Simulation summary

formula, symmetry, theory, result, measured
FeSi-type manganese monosilicide, -, GGA-PBE, density 5.983 g/cm³; mean distance to the nearest neighbour 2.279 Å; lattice constant a 4.517 Å; mean distance from the Mn site to its 7 nearest neighbours 2.425 Å, "density 5.82 g/cm³, a = 4.56 Å"
MgSnO2, P4mm, PBE+D3(BJ), density 4.249 g/cm³; mean distance to the nearest neighbour 2.057 Å; lattice constant a 3.864 Å; mean distance from the Mg site to its 4 nearest neighbours 2.003 Å, -
B20 nickel monosilicide, "P2₁3, no. 198", GGA-PBE, density 6.248 g/cm³; mean distance to the nearest neighbour 2.365 Å; lattice constant a 4.518 Å; shortest distance from Ni to another atom 2.365 Å, "NiSi (B31 (MnP type), Pnma): density 5.86 g/cm³"
ZrHf₂TiSi₄ (zirconium hafnium titanium silicide), "Pmm2, no. 25", GGA-PBEsol, density 7.601 g/cm³; mean distance to the nearest neighbour 2.664 Å; lattice constant a 3.781 Å; lattice constant b 7.548 Å; lattice constant c 4.658 Å; mean distance from the Hf site to its first shell of neighbours 2.860 Å, -
MoReTe₄ (molybdenum rhenium telluride), "P-6m2, no. 187", rev-vdW-DF2, density 8.606 g/cm³; mean distance to the nearest neighbour 2.719 Å; lattice constant a 3.587 Å; lattice constant c 13.72 Å; mean distance from the Te site to its 3 nearest neighbours 2.719 Å, -
Se, C2/m, GGA-PBE, density 5.653 g/cm³; mean distance to the nearest neighbour 2.678 Å; lattice constant a 6.946 Å; lattice constant b 3.872 Å; lattice constant c 5.178 Å; β of the conventional cell 91.88 °, Se (phase not stated): density 4.79 g/cm³ (given as specific gravity)
Na₄In₂SbAs, "P4/mmm, no. 123", GGA-PBEsol, density 4.469 g/cm³; mean distance to the nearest neighbour 3.148 Å; lattice constant a 4.452 Å; lattice constant c 9.716 Å; mean distance from the Na site to its 13 nearest neighbours 3.340 Å, -
Zr₂MoN₃ (zirconium molybdenum nitride), "P-3m1, no. 164", GGA-PBE, density 7.750 g/cm³; mean distance to the nearest neighbour 2.241 Å; lattice constant a 3.220 Å; lattice constant c 7.644 Å; mean distance from the Mo site to its 6 nearest neighbours 2.217 Å, -